PBEsol on r²SCAN+rVV10 geometries predicts that a freestanding Hf₀.₅Zr₀.₅O₂ membrane with (001) faces and 6 cation layers, derived from the monoclinic P21/c polymorph (layer-ordered Hf/Zr, (2×1) surface cell, no adsorbates, 2 Lu on Hf sites with 1 O vacancy per 53 Å² cell, dopants one cation layer below the surface on the face with the lower pre-doping vacuum level) (remark: not checked against measurements) has a solution energy of Lu taking up bixbyite Lu₂O₃ and giving off monoclinic HfO₂ of 0.400 eV per Lu and a Δ(ΔE_vac) on doping (higher minus lower vacuum-level face of the undoped film) of -0.56 eV.